First-principles data

Ni2H (space group No. 164) by rev-vdW-DF2 => shortest H-H distance 2.537 Å, shortest H-Ni distance 1.826 Å, shortest Ni-Ni distance 2.497 Å